At the r2SCAN+U level, MgNiCo3O8 (R-3m) shows a n(Ni 3d) per atom summed over filled states of 8.2, an occupied Ni 3d band center relative to the valence band maximum of -2.46 eV, a n(Co 3d) per atom summed over filled states of 6.9, an occupied Co 3d band center relative to the valence band maximum of -3.78 eV, a n(O 2p) per atom summed over filled states of 5.0 and an occupied O 2p band center relative to the valence band maximum of -3.34 eV. At the r2SCAN+rVV10 level, C18H11ClN2S (P-1) shows a mh* (3° from b) of 6.8 mₑ and a hole effective mass at 9° from [101] of 40 mₑ.